RPBE run on Sb at the Σ3 (111)[1-10] symmetric tilt grain boundary in bcc Mo, one solute atom per 0.69 nm² (remark: the same calculation in r2SCAN missed its lab check) finished: segregation energy from a substitutional site in bulk Mo (negative if bound) (most stable site) = -1.09 eV